unsupported (010) nanosheet comprising 6 cationic layers of m-ZrO2 (P21/c), with 1 × (O added as a peroxide) on each face per 27 Å² cell
functional: r2SCAN+rVV10
remark: not checked against measurements; rough
energy of a triplet state above the singlet: 4.2 eV

a free-standing (110) film of 8 cation layers cut from polar orthorhombic (Pca21) Hf0.5Zr0.5O2, polar axis c, Hf and Zr in alternate planes, with 3 × (O added as a peroxide) on each face per 37 Å² cell
functional: r2SCAN+rVV10
remark: not checked against measurements; rough
energy of a triplet state above the singlet: 3.1 eV